Within r2SCAN, orthorhombic Y3GaC3 (space group Pmma, #51) is found to have a worst-axis resistivity scaling figure of merit ρ_0 × λ of 44.8 ×10⁻¹⁶ Ω m².
Within r2SCAN, monoclinic Ti3C2 (space group C2/m, #12) is found to have a worst-axis resistivity scaling figure of merit ρ_0 × λ of 22.9 ×10⁻¹⁶ Ω m².
Within r2SCAN, Mn2Pt4Cu3 (space group C2/m) is found to have a worst-axis resistivity scaling figure of merit ρ_0 × λ of 26.5 ×10⁻¹⁶ Ω m².
Ru3Pt5 (space group P4/mmm) was studied in r2SCAN, where its worst-axis resistivity scaling figure of merit ρ_0 × λ equals 10.7 ×10⁻¹⁶ Ω m² and its transport spin polarization equals -1 %.
CaCuIn (space group P-62m) was studied in r2SCAN, where its worst-axis resistivity scaling figure of merit ρ_0 × λ equals 16.7 ×10⁻¹⁶ Ω m².
Within r2SCAN, tetragonal ScZr2Ru (space group P4mm, #99) is found to have a worst-axis resistivity scaling figure of merit ρ_0 × λ of 28.3 ×10⁻¹⁶ Ω m².
orthorhombic HfZr2Ni4Si4 (space group Immm, #71) was studied in r2SCAN, where its worst-axis resistivity scaling figure of merit ρ_0 × λ equals 76.6 ×10⁻¹⁶ Ω m².
hexagonal SrRh3Ga2 (space group P6/mmm, #191) was studied in r2SCAN, where its worst-axis resistivity scaling figure of merit ρ_0 × λ equals 24.0 ×10⁻¹⁶ Ω m².
tetragonal Sc5Ru4Ir (space group P4/mmm, #123) was studied in r2SCAN, where its worst-axis resistivity scaling figure of merit ρ_0 × λ equals 10.0 ×10⁻¹⁶ Ω m².
Within r2SCAN, monoclinic Y2NiPd (space group P2_1/m, #11) is found to have a worst-axis resistivity scaling figure of merit ρ_0 × λ of 22.3 ×10⁻¹⁶ Ω m².
tetragonal Ta5Nb4Pt (space group P4/mmm, #123) was studied in r2SCAN, where its worst-axis resistivity scaling figure of merit ρ_0 × λ equals 12.7 ×10⁻¹⁶ Ω m².
tetragonal Sr2PtZn3Sn4 (space group P-4m2, #115) was studied in r2SCAN, where its worst-axis resistivity scaling figure of merit ρ_0 × λ equals 38.8 ×10⁻¹⁶ Ω m².